Computed values

- Ti₃C₂O [No. 12], point defect Sn_Ti (site 1 of 2), 1 of 18 replaced: DFT-r2SCAN density of states N(E) averaged over approximately EF ± 0.4 eV 0.332 states/eV per atom
- SnGe₄C [No. 8], point defect In_Ge (next to 1 C), with 4.17% indium: DFT-PBEsol density of states N(E) averaged over approximately EF ± 0.4 eV 0.147 states/eV per atom
- WSTe, point defect S_W⁰ (6-fold site) in a sheet, 36-atom host supercell: HISS+SOC conduction band minimum below the vacuum level 4.19 eV
- Y₆Rh₅Pd [No. 65]: HISS computed band-gap energy 0.00 eV
- Nb₂Pt [No. 140], (101) face, 12.0 Å thick film: r2SCAN+D3(BJ)-ATM+SOC density of states N(E) averaged over approximately EF ± 0.2 eV 0.960 states/eV per atom
- Li₃CuCl₄ [No. 160], point defect Te_Cl (site 4 of 4), 1 of 16 replaced: DFT-HSE06 computed widest DOS gap near the Fermi level EF 3.055 eV, computed gap between the highest occupied and lowest unoccupied levels 0.000 eV, total spin magnetic moment of the cell 1 μB, largest local spin magnetic moment μ_spin 0.477 μB
- Mg₅PdZn₂ [No. 69], point defect Au_Pd, 1 of 8 replaced: DFT-HSE06 energy of substitution 0.25 eV
- YSc₂InN₄ [No. 47], point defect Ge_In, 1 of 4 replaced: DFT-r2SCAN computed widest DOS gap near the Fermi level EF 1.129 eV, computed gap between the highest occupied and lowest unoccupied levels 0.000 eV